Calculated properties

Crystal; System; Method; Remark; ⁷¹Ga NMR quadrupolar coupling parameter C_Q [MHz]
non-crystalline InGaZnO₄; "Ga atom (bonded to 4 O; 3.68 Å from the defect) at an O vacancy holding two H (charge 0; as two H on metals; the missing O was bonded to 3 In and 1 Ga; nearest metals Ga at 1.7 Å, In at 2.1 Å, In at 2.3 Å, In at 2.6 Å and Zn at 3.4 Å)"; HSE06 on r²SCAN geometries; "such values missed their lab check; a learned potential made the glass"; 24.5